According to PW91, tetragonal HfO$_{2}$ (-3% biaxial strain in the (001) plane, other dimensions held) has an energy relative to the unstrained cell of 39.80 meV/atom and a mean in-plane stress, positive in tension of -20.26 GPa.

At the r2SCAN level, Sn$_{3}$Sr$_{2}$BaO$_{6}$ (C2, #5) (-3.6% biaxial strain in the (001) plane) shows an energy relative to the unstrained cell of 19.80 meV/atom and a mean in-plane stress, positive in tension of -5.447 GPa.